First-principles data

r2SCAN, for the best-conducting or the mean polarisation gives Pr₂Sc₃S₆ [C2/m, monoclinic] a lowest plasmon energy ħω_p (highest-conductivity or averaged polarization) of 2.02 eV.